Formula, System, Method, Remark, Result
additional Cl atom in a-Ta₄N, "in one cell, at the highest saddle of the easiest endless path, with nearby atoms Ta 2.47, Ta 2.47, Ta 2.49, Ta 2.51, Ta 2.62, Ta 2.98 Å away, without zero-point energy", RPBE on rescaled r2SCAN geometries, not checked against measurements; for H in metallic glasses such barriers are mostly above the measured ones; a learned potential made the glass, "permeation activation energy (per atom, referenced to gas-phase Cl₂) 2.59 eV"
an extra Cl atom in amorphous TiSi, "mean over cells, without zero-point energy", PBEsol on rescaled r2SCAN geometries, "not checked against measurements; one hop may have a higher saddle; a saddle's energy may be too low, if the glass itself settled; an unconverged hop may be higher; for H in metallic glasses such barriers are mostly above the measured ones; a learned potential made the glass", "permeation activation energy (per atom, referenced to gas-phase Cl₂) 2.14 eV"
additional C atom in a-MoN, "in one cell, at the highest saddle of the easiest endless path, with nearby atoms N 1.95, N 1.97, Mo 2.01, Mo 2.10, Mo 2.15 Å away, without zero-point energy", RPBE on rescaled r2SCAN geometries, not checked against measurements; for H in metallic glasses such barriers are mostly above the measured ones; a learned potential made the glass, activation energy of permeability per atom relative to diamond 3.35 eV
additional H atom in a-W₄N, "in one cell, at the highest saddle of the easiest endless path, with nearby atoms W 1.85, W 1.87, W 1.88 Å away, without zero-point energy", r²SCAN, not checked against measurements; for H in metallic glasses such barriers are mostly above the measured ones; a learned potential made the glass, "permeation activation energy (per atom, referenced to gas-phase H₂) 0.57 eV; E_a,diff 0.84 eV"
additional S atom in a-Ta₂N, "in one cell, at the highest saddle of the easiest endless path, with nearby atoms Ta 2.25, Ta 2.34, Ta 2.38, Ta 2.44, Ta 2.53, Ta 2.78 Å away, without zero-point energy", r²SCAN, not checked against measurements; an unconverged hop may be higher; for H in metallic glasses such barriers are mostly above the measured ones; a learned potential made the glass, "E_a,perm (per atom, vs. triplet S₂ gas) 0.79 eV"
additional O atom in a-Cu₅₀Zr₅₀, "in one cell, at the highest saddle of the easiest endless path, with nearby atoms Zr 2.11, Zr 2.13, Cu 2.17, Zr 2.28, Zr 2.38 Å away, without zero-point energy", PBEsol on rescaled r2SCAN geometries, not checked against measurements; for H in metallic glasses such barriers are mostly above the measured ones; a learned potential made the glass, "E_a,perm (per atom, vs. triplet O₂ gas) -4.08 eV; E_a,diff 1.59 eV"
additional S atom in a-TiSi, "in one cell, at the highest saddle of the easiest endless path, with nearby atoms Ti 2.16, Si 2.33, Ti 2.42, Si 2.43, Ti 2.45 Å away, without zero-point energy", RPBE on rescaled r2SCAN geometries, not checked against measurements; for H in metallic glasses such barriers are mostly above the measured ones; a learned potential made the glass, "E_a,perm (per atom, vs. triplet S₂ gas) 0.82 eV"
an extra Br atom in amorphous W2N, "mean over cells, without zero-point energy", RPBE on rescaled r2SCAN geometries, "not checked against measurements; the glass itself settled at a saddle, which makes this unsure; an unconverged hop may be higher; leaves out a cell with no converged saddle; for H in metallic glasses such barriers are mostly above the measured ones; a learned potential made the glass", "permeation activation energy (per atom, referenced to gas-phase Br₂) 5.64 eV"